Calculated properties

Compound & System & Theory & Remark & Result \\
\hline
gallium zinc oxide (amorphous, 1 Ga per 5 Zn) & O atom (bonded to 4 Zn; 2.51 Å from the defect) at an O vacancy with one H 2.8 Å away (charge -1; as H on metal; the missing O was bonded to 1 Ga and 2 Zn; the metals nearest to the vacant site are Zn at 1.5 Å, Ga at 1.6 Å, Zn at 1.9 Å, Zn at 3.2 Å and Zn at 3.5 Å) & HSE06 on r2SCAN geometries & such values missed their lab check; a learned potential made the glass; metals trap two of the electrons, and in HSE06 such forms are almost never as stable as charge +1 & C_Q (e²qQ/h) of ¹⁷O 4.44 MHz \\
indium gallium oxide (amorphous, 1 In per 2 Ga) & O atom (bonded to 1 In and 2 Ga at 1.88 to 2.08 Å), pristine, quenched model 3 & r2SCAN with semicore states & such values missed their lab check; a learned potential made the glass & C_Q (e²qQ/h) of ¹⁷O 4.70 MHz \\
amorphous In-Ga-Zn oxide (In:Ga:Zn = 1:3:6) & O atom (bonded to 4 Zn; 2.96 Å from the defect) at an O vacancy holding one H (charge -1; as H on metal; the missing O was bonded to 2 Ga and 2 Zn; nearest metals Zn at 1.8 Å, Zn at 2.2 Å, Ga at 2.7 Å, Ga at 3.1 Å and Ga at 3.4 Å) & HSE06 on r2SCAN geometries & such values missed their lab check; a learned potential made the glass; it may ionize in a larger cell; metals trap two of the electrons, and in HSE06 such forms are almost never as stable as charge +1; the sign means little, as η is near 1 & C_Q (e²qQ/h) of ¹⁷O 1.27 MHz \\
amorphous Ga-Zn oxide (Ga:Zn = 1:1) & O atom (bonded to 1 Ga and 3 Zn; 3.01 Å from the defect) at interstitial H (charge +1; as a hydroxyl; nearest metals Ga at 2.4 Å, Zn at 2.7 Å, Ga at 2.8 Å, Zn at 2.8 Å and Ga at 3.4 Å) & HSE06 on r2SCAN geometries & such values missed their lab check; a learned potential made the glass & C_Q (e²qQ/h) of ¹⁷O 2.64 MHz \\
amorphous Ga2O3 & O atom (bonded to 3 Ga; 3.05 Å from the defect) at an O vacancy (charge 0; the missing O was bonded to 2 Ga; nearest metals Ga at 1.4 Å, Ga at 1.6 Å, Ga at 2.7 Å, Ga at 3.6 Å and Ga at 3.6 Å) & HSE06 on r2SCAN geometries & such values missed their lab check; a learned potential made the glass & C_Q (e²qQ/h) of ¹⁷O 3.96 MHz \\
amorphous In-Ga-Zn-O (In:Ga:Zn = 3:2:1) & O atom (bonded to 1 In, 1 Ga and 1 Zn; 2.78 Å from the defect) at an O vacancy holding one H (charge +1; as H on metal; the missing O was bonded to 1 In, 2 Ga and 1 Zn; nearest metals Ga at 1.8 Å, In at 2.0 Å, Ga at 2.6 Å, Zn at 3.1 Å and Ga at 3.2 Å) & r2SCAN & such values missed their lab check; a learned potential made the glass & C_Q (e²qQ/h) of ¹⁷O 5.84 MHz; η (EFG) 0.15 \\
indium gallium oxide (amorphous, 3 In per 1 Ga) & O atom (bonded to 1 In and 2 Ga; 2.67 Å from the defect) at an O vacancy holding one H (charge +1; as H on metal; the missing O was bonded to 3 In and 1 Ga; nearest metals In at 2.0 Å, In at 2.1 Å, Ga at 2.1 Å, In at 2.7 Å and Ga at 3.7 Å) & r2SCAN & such values missed their lab check; a learned potential made the glass & C_Q (e²qQ/h) of ¹⁷O 5.27 MHz; η (EFG) 0.61 \\
indium gallium oxide (amorphous, 1 In per 1 Ga) & O atom (bonded to 3 In and 1 Ga; 3.62 Å from the defect) at interstitial H (charge +1; as a hydroxyl; nearest metals In at 2.7 Å, In at 2.7 Å, In at 2.8 Å, Ga at 3.0 Å and Ga at 3.4 Å) & LAK on r2SCAN geometries & such values missed their lab check; a learned potential made the glass & C_Q (e²qQ/h) of ¹⁷O -2.50 MHz \\
amorphous In-Ga-Zn-O (In:Ga:Zn = 2:1:2) & O atom (bonded to 2 In and 1 Zn; 3.95 Å from the defect) at interstitial H (charge -1; as a hydroxyl; nearest metals In at 2.6 Å, In at 2.7 Å, Ga at 2.7 Å, In at 2.8 Å and In at 3.0 Å) & HSE06 on r2SCAN geometries & such values missed their lab check; a learned potential made the glass; it may ionize in a larger cell; metals trap two of the electrons, and in HSE06 such forms are almost never as stable as charge +1; includes a lasting rearrangement of the glass & C_Q (e²qQ/h) of ¹⁷O 5.06 MHz \\
amorphous In-Ga-Zn-O (In:Ga:Zn = 10:1:1) & O atom (bonded to 4 In; 3.95 Å from the defect) at interstitial H (charge -1; as H on metal; nearest metals In at 1.9 Å, In at 2.2 Å, Ga at 2.9 Å, Zn at 2.9 Å and In at 3.1 Å) & LAK on r2SCAN geometries & such values missed their lab check; a learned potential made the glass; usually not the lowest form at this charge; the sign means little, as η is near 1 & C_Q (e²qQ/h) of ¹⁷O 0.95 MHz \\
indium zinc oxide (amorphous, 2 In per 1 Zn) & O atom (neighbours In at 2.07 Å (which has 5 O), In at 2.13 Å (5 O), In at 2.17 Å (5 O), In at 2.42 Å (6 O); 3.99 Å from the defect) at an O vacancy (charge +2; the missing O was bonded to 2 In and 1 Zn; nearest metals Zn at 1.5 Å, In at 2.1 Å, Zn at 2.7 Å, In at 2.9 Å and Zn at 3.1 Å) & LAK on r2SCAN geometries & such values missed their lab check; a learned potential made the glass & C_Q (e²qQ/h) of ¹⁷O 2.56 MHz; η (EFG) 0.57 \\
gallium zinc oxide (amorphous, 1 Ga per 2 Zn) & O atom (bonded to 1 Ga and 2 Zn at 1.80 to 1.94 Å), pristine, quenched model 7 & LAK on r2SCAN geometries & such values missed their lab check; a learned potential made the glass & C_Q (e²qQ/h) of ¹⁷O -3.39 MHz \\
amorphous InGaZnO4 (cooled at 3 K/ps) & O atom (bonded to 1 In, 1 Ga and 1 Zn; 3.25 Å from the defect) at an O vacancy (charge +2; the missing O was bonded to 1 In, 1 Ga and 1 Zn; nearest metals In at 2.1 Å, Ga at 2.4 Å, Zn at 2.7 Å, Ga at 3.6 Å and Ga at 3.7 Å) & HSE06 on r2SCAN geometries & such values missed their lab check; a learned potential made the glass; includes a lasting rearrangement of the glass & C_Q (e²qQ/h) of ¹⁷O -5.31 MHz \\
indium gallium oxide (amorphous, 2 In per 1 Ga) & O atom (bonded to 4 In; 2.10 Å from the defect) at an O vacancy (charge +2; the missing O was bonded to 4 In; nearest metals In at 2.2 Å, In at 2.3 Å, In at 2.3 Å, In at 2.5 Å and In at 3.6 Å) & r2SCAN & such values missed their lab check; a learned potential made the glass & C_Q (e²qQ/h) of ¹⁷O -1.70 MHz; η (EFG) 0.33 \\
amorphous In-Ga oxide (In:Ga = 1:5) & O atom (bonded to 1 In and 2 Ga at 1.83 to 2.14 Å), defect-free, quenched sample 4 & r2SCAN with semicore states & such values missed their lab check; a learned potential made the glass & C_Q (e²qQ/h) of ¹⁷O 3.97 MHz \\
indium zinc oxide (amorphous, 5 In per 1 Zn) & O atom (bonded to 4 In; 3.50 Å from the defect) at an O vacancy (charge 0; the missing O was bonded to 3 In; nearest metals In at 1.6 Å, In at 1.7 Å, In at 2.0 Å and In at 3.8 Å) & HSE06 on r2SCAN geometries & such values missed their lab check; a learned potential made the glass & C_Q (e²qQ/h) of ¹⁷O 1.90 MHz \\
amorphous In-Ga-Zn-O (In:Ga:Zn = 5:1:6) & O atom (bonded to 2 In and 2 Zn at 1.97 to 2.33 Å), pristine, quenched model 5 & LAK on r2SCAN geometries & such values missed their lab check; a learned potential made the glass; the sign means little, as η is near 1 & C_Q (e²qQ/h) of ¹⁷O -2.77 MHz \\
amorphous In-Zn oxide (In:Zn = 1:3) & O atom (bonded to 1 In and 3 Zn at 1.96 to 2.41 Å), defect-free, quenched sample 6 & LAK on r2SCAN geometries & such values missed their lab check; a learned potential made the glass & C_Q (e²qQ/h) of ¹⁷O -3.50 MHz \\
amorphous In-Ga-Zn-O (In:Ga:Zn = 3:1:1) & O atom (bonded to 2 In and 1 Zn; to 3 In and 1 Zn without the defect; 2.23 Å from the defect) at an O vacancy (charge +2; the missing O was bonded to 3 In; nearest metals In at 2.4 Å, In at 2.5 Å, In at 3.0 Å, Zn at 3.1 Å and In at 3.2 Å) & r2SCAN & such values missed their lab check; a learned potential made the glass & C_Q (e²qQ/h) of ¹⁷O 3.07 MHz; η (EFG) 0.89 \\
amorphous In-Ga-Zn-O (In:Ga:Zn = 4:1:1) & O atom (bonded to 1 In, 1 Ga and 1 Zn; 3.70 Å from the defect) at an O vacancy (charge 0; the missing O was bonded to 2 In, 1 Ga and 1 Zn; nearest metals Zn at 1.7 Å, Ga at 1.7 Å, In at 2.4 Å, In at 2.4 Å and Ga at 3.3 Å) & HSE06 on r2SCAN geometries & such values missed their lab check; a learned potential made the glass & C_Q (e²qQ/h) of ¹⁷O 5.59 MHz \\
amorphous In-Ga-Zn-O (In:Ga:Zn = 2:1:1) & O atom (bonded to 3 In and 1 Ga; 3.21 Å from the defect) at an O vacancy (charge 0; the missing O was bonded to 3 In and 1 Zn; nearest metals In at 1.8 Å, Zn at 2.1 Å, In at 2.3 Å, In at 2.3 Å and Ga at 3.3 Å) & HSE06 on r2SCAN geometries & such values missed their lab check; a learned potential made the glass; the sign means little, as η is near 1 & C_Q (e²qQ/h) of ¹⁷O -1.59 MHz \\
amorphous In-Ga-Zn oxide (In:Ga:Zn = 2:1:3) & O atom (bonded to 2 In and 2 Zn; to 2 In and 1 Zn without the defect; 3.89 Å from the defect) at interstitial H (charge -1; as a hydroxyl; nearest metals Zn at 2.5 Å, In at 2.5 Å, Zn at 2.5 Å, Zn at 2.6 Å and In at 2.7 Å) & r2SCAN & such values missed their lab check; a learned potential made the glass; it may ionize in a larger cell; metals trap two of the electrons, and in HSE06 such forms are almost never as stable as charge +1 & C_Q (e²qQ/h) of ¹⁷O 2.98 MHz; η (EFG) 0.45 \\
gallium zinc oxide (amorphous, 2 Ga per 1 Zn) & O atom (bonded to 2 Ga and 1 Zn; 2.98 Å from the defect) at interstitial H (charge -1; as H on metal; nearest metals Ga at 1.6 Å, Zn at 1.8 Å, Ga at 2.9 Å, Ga at 3.2 Å and Zn at 3.2 Å) & LAK on r2SCAN geometries & such values missed their lab check; a learned potential made the glass; usually not the lowest form at this charge & C_Q (e²qQ/h) of ¹⁷O 4.67 MHz \\
amorphous In-Ga-Zn oxide (In:Ga:Zn = 1:4:1) & O atom (bonded to 2 In and 1 Ga at 1.83 to 2.14 Å), defect-free, quenched sample 7 & LAK on r2SCAN geometries & such values missed their lab check; a learned potential made the glass & C_Q (e²qQ/h) of ¹⁷O 5.05 MHz \\
amorphous In-Zn oxide (In:Zn = 1:1) & O atom (bonded to 2 In and 1 Zn; 3.93 Å from the defect) at an O vacancy with one H 2.3 Å away (charge -1; as H on metal; the missing O was bonded to 1 In and 3 Zn; the metals nearest to the vacant site are In at 1.5 Å, Zn at 1.7 Å, Zn at 1.9 Å, Zn at 2.4 Å and Zn at 3.4 Å) & r2SCAN & such values missed their lab check; a learned potential made the glass; it may ionize in a larger cell; metals trap two of the electrons, and in HSE06 such forms are almost never as stable as charge +1 & C_Q (e²qQ/h) of ¹⁷O -3.83 MHz; η (EFG) 0.87 \\
gallium zinc oxide (amorphous, 5 Ga per 1 Zn) & O atom (bonded to 3 Ga at 1.83 to 2.09 Å), pristine, quenched model 8 & r2SCAN with semicore states & such values missed their lab check; a learned potential made the glass & C_Q (e²qQ/h) of ¹⁷O 4.95 MHz \\
amorphous In-Ga-Zn-O (In:Ga:Zn = 1:3:2) & O atom (bonded to 3 Ga and 1 Zn; 2.98 Å from the defect) at an O vacancy holding two H (charge 0; as two H on metals; the missing O was bonded to 1 Ga and 3 Zn; nearest metals Zn at 1.7 Å, Zn at 2.0 Å, Ga at 2.3 Å, Zn at 2.9 Å and Ga at 3.2 Å) & r2SCAN & such values missed their lab check; a learned potential made the glass; the sign means little, as η is near 1 & C_Q (e²qQ/h) of ¹⁷O 2.67 MHz; η (EFG) 0.93 \\
amorphous In-Ga-Zn-O (In:Ga:Zn = 4:2:3) & O atom (bonded to 2 In and 2 Zn; 3.87 Å from the defect) at interstitial H (charge +1; as a hydroxyl; nearest metals In at 2.6 Å, In at 2.7 Å, In at 2.8 Å, In at 2.9 Å and Ga at 3.1 Å) & HSE06 on r2SCAN geometries & such values missed their lab check; a learned potential made the glass & C_Q (e²qQ/h) of ¹⁷O 2.58 MHz \\
amorphous In-Ga-Zn-O (In:Ga:Zn = 1:1:2) & O atom (bonded to 1 Ga and 2 Zn; 2.95 Å from the defect) at an O vacancy with one H 3.1 Å away (charge -1; as H on metal; the missing O was bonded to 2 Ga and 1 Zn; the metals nearest to the vacant site are In at 1.8 Å, Zn at 2.1 Å, Ga at 2.7 Å, In at 3.0 Å and Ga at 3.1 Å) & r2SCAN & such values missed their lab check; a learned potential made the glass; it may ionize in a larger cell; metals trap two of the electrons, and in HSE06 such forms are almost never as stable as charge +1 & C_Q (e²qQ/h) of ¹⁷O 5.89 MHz; η (EFG) 0.64 \\